Calculated properties

C2 Nb1 Ti3 (space group Imm2, orthorhombic), neutral Nb vacancy, relative to the pure elements, supercell of 24 atoms by revPBE (remark: doubtful: it includes the strain energy of another functional's geometry) -> E_form 4.2 eV
Mg3 Se1 Te2 (space group I4̄m2, tetragonal), neutral Mg vacancy (next to 4 Te), relative to the pure elements, supercell of 30 atoms by LAK (remark: doubtful: it includes the strain energy of another functional's geometry) -> E_form 3.9 eV
C1 Hf2 N2 Zr1 (space group P3m1, trigonal), neutral Hf vacancy (next to 3 C and 3 N), relative to the pure elements, supercell of 24 atoms by PET-OMat-S (machine-learned potential) -> E_form 4.7 eV
Na1 S2 Yb1 (space group R3̄m, rhombohedral), neutral H interstitial defect, relative to the pure elements, supercell of 28 atoms by r2SCAN meta-GGA -> E_form 2.2 eV